At the PBEsol level, Eu2ZnGe2OS6 (P-421m, No. 113) shows a Eu spin moment of 6.68 Bohr magnetons.

At the revPBE level, EuAuSb (P63/mmc, No. 194) shows a Eu spin moment of 6.88 Bohr magnetons.

At the HSEsol level, europium manganite (Pnma, No. 62) shows a Eu spin moment of 5.87 Bohr magnetons and a Mn spin moment of 3.26 Bohr magnetons.

At the vdW-DF3-opt2 level, rock salt europium selenide shows a Eu spin moment of 6.75 Bohr magnetons. As measured, EuSe (Fm-3m) has an ordered moment of 6.96 μB (NaCl type, for Eu, extrapolated to 0 K).

According to r²SCAN+D4, cubic europium titanate has a Eu spin moment of 6.68 Bohr magnetons.

According to PBEsol, europium(III) tungstate (C2/c, No. 15) has a Eu spin moment of 5.97 Bohr magnetons.

According to PBEsol, europium(III) fluoride (Pnma, No. 62) has a Eu spin moment of 5.92 Bohr magnetons.

According to BLYP, europium diselenide (I4/mcm, No. 140) has a Eu spin moment of 6.78 Bohr magnetons.

According to PBE+D3, europium oxysulfate (C2/c, No. 15) has a Eu spin moment of 6.02 Bohr magnetons and an O spin moment of 0.24 Bohr magnetons.

According to LAK, K2EuGeSe5 (P21/c, No. 14) has a Eu spin moment of 6.88 Bohr magnetons.

According to PBE, Eu3In2P4 (Pnnm) has a Eu spin moment of 6.73 Bohr magnetons.

At the vdW-DF3-opt2 level, rock salt europium telluride shows a Eu spin moment of 6.82 Bohr magnetons. In experiments on EuTe (Fm-3m), the ordered moment is 6.94 μB (NaCl type, for Eu, extrapolated to 0 K).